Calculated properties

According to r2SCAN, CaH6Na4 [Cmcm, #63] has an electron effective mass m* of 0.68 m₀. At the r2SCAN level, Li2PbBeO4 [I-4] shows an electron effective mass m* of 0.49 m₀. At the r2SCAN level, ordered Mg0.5Cd0.5S [Pmn21, #31] shows an electron effective mass m* of 0.24 m₀. At the r²SCAN+rVV10 level, C34H30N2NiO12 [P-1, #2] shows an electron effective mass m* of 6.50 m₀.